La2NiSb in Pnma, +2% uniaxial strain along [001]
functional: DFT-r2SCAN
calculated bandgap energy: 0.00 eV

Ga3Al3N5P in Pmm2, -1.5% uniaxial strain along [010]
functional: TPSS
calculated bandgap energy: 0.00 eV

GeBiSbTe4, 2D slab
functional: HSEsol
calculated bandgap energy: 0.55 eV

HfS2 in Pca21
functional: DFT-HSE06
calculated bandgap energy: 1.95 eV
experiment: HfS2 (P-3m1): band gap = 2.0 eV (indirect)

Sc2H2FBr3 in P3m1, +4.5% shear strain between [11-20] and [0001]
functional: HSE06+D3
calculated bandgap energy: 4.01 eV

ZnGaF5 in Immm, +3% uniaxial strain along [100]
functional: DFT-HSE06
calculated bandgap energy: 6.34 eV

ScCo3B2 in P6/mmm, +1.5% shear strain between [11-20] and [0001]
functional: DFT-r2SCAN
calculated bandgap energy: 0.00 eV

KCrS2O8 in P-3
functional: DD-r²SCANH
calculated bandgap energy: 7.38 eV

PdNiSn in P4/nmm
functional: vdW-DF2
calculated bandgap energy: 0.00 eV

Cu4AlGa in Pmc21, on the lattice of Au4AlGa
functional: HSEsol
calculated bandgap energy: 0.00 eV

L12 TiAl3 in Pm-3m, -1% uniaxial strain along [110]
functional: DFT-HSE06
calculated bandgap energy: 0.00 eV
experiment: unstrained TiAl3 (phase not stated): band gap = 0 eV (metallic, no gap)

hexagonal Mg2Ni in P6222, +0.75% shear strain between [11-20] and [1-100]
functional: DFT-PBEsol
calculated bandgap energy: 0.00 eV